1. Li2AgTcCl8 (space group #12): r²SCAN shifted to the HSE06 gap index of refraction at 589 nm 1.79
2. Ba3SrSn2 (space group #72), negative charge carriers (e⁻): r²SCAN + spin-orbit coupling (remark: The undoped crystal's own electrons and holes change the coefficient by 10 μV/K or more up to 10¹⁸ per cm³ at 300 K, up to 10¹⁹ at 600 K and up to 10²⁰ at 900 K, and the second set's often at heavier doping and lower temperature too. Those values, of which some even have their sign reversed, hang on the gap, and on giving electrons and holes the same relaxation time. r2SCAN usually makes a gap too narrow) 600 K Seebeck coefficient when doped to 1e+21 carriers per cubic centimeter -110 μV/K
3. Hf2Mn (space group #164): DFT (r2SCAN) TN 638 K, magnetic transition temperature (MFA) 726 K, Curie–Weiss temperature 111 K, total magnon bandwidth W_mag 229 meV, maximum magnon velocity v_max 63 km s⁻¹
4. Sc4Ir7Ge6 (space group #229): DFT (r2SCAN) lowest volume plasmon energy Ep 19.59 eV
5. SrMo3O6(PO4)2 (space group P21/m), at 600 K: r²SCAN+U wavenumber below which vibrational modes carry 50% of the heat current 59 cm-1
6. CuAu-ordered GaAlN2 (space group P-4m2): DFT (r2SCAN) largest linear electro-optic coefficient 0.33 pm/V, maximum n³r 3.54 pm/V, maximum electro-optic figure of merit n³r/ε (ε along the field) 0.40 pm/V
7. AlInP2 (001) [zincblende (100)] deposited on MgGeP2 (001), lattice match 2: r²SCAN+rVV10 interface dipole 0.48 eV
8. zinc aluminum selenide (ZnAl2Se4) (space group #82), aluminum interstitial (Al(i)): r²SCAN with HSE06 band edges emission bandwidth at 300 K for electron capture by a center of charge +2 0.53 eV
9. Rb3AgCu2Cl8 (space group #164): hybrid DFT (HSE06) maximum magnitude of the atomic-sphere moment μ(Cu) 0.68 Bohr magnetons
10. hexagonal MnNiGa (space group #194): r²SCAN + spin-orbit coupling orbital moment of Mn for c-axis magnetisation 0.012 Bohr magnetons, μ_orb of Mn (spins ∥ a) 0.011 Bohr magnetons
11. gold(II) sulfate (AuSO4) (space group #2): r²SCAN+rVV10 root-mean-square displacement of gold atoms along a at 298 K 0.118 angstrom, RMS atomic displacement (Au, b axis, 298 K) 0.133 angstrom, root mean square atomic displacement (Au, ∥ c, 298 K) 0.128 angstrom, root-mean-square displacement of sulfur atoms along a at 298 K 0.107 angstrom, RMS atomic displacement (S, b axis, 298 K) 0.124 angstrom, root mean square atomic displacement (S, ∥ c, 298 K) 0.124 angstrom
12. amorphous W0.8La0.2 alloy: DFT (r2SCAN) (remark: a learned potential made the glass; the density missed its lab check) mean coordination by solid-angle shells 12.283, mean bond length by solid-angle shells 3.046 Å
13. Ba2RhZn (space group #194): r²SCAN+rVV10 E_hull 0.0 meV per atom, cohesion energy 3.32 eV per atom, density of states at the Fermi level 0.45 per eV per atom, γ_bare 4.20 mJ/(mol K²), density ρ 5.19 g/cm3
14. Co2Ni3Rh (space group C2/m): r²SCAN + spin-orbit coupling orbital moment of Rh with magnetisation in the [−0.63 0 1] direction 0.058 Bohr magnetons, orbital moment of Rh with magnetisation in the [0.51 0 1] direction 0.057 Bohr magnetons
15. V4Mn3Ga (space group #47): DFT (r2SCAN) (remark: may be wrong, to judge by measurements) magnon stiffness constant D 12700 meV Å², exchange stiffness constant 49 pJ/m
16. CuMg2GaSe4 (space group I-42m), Li on Mg's site: r²SCAN with HSE06 band edges (remark: further charges may be stable) lattice reorganization energy λ (e⁻ capture, initial q = 0) 0.15 eV, Eem (radiative e⁻ capture, initial charge 0) 1.57 eV, emission bandwidth at 300 K for electron capture by a center of charge 0 0.20 eV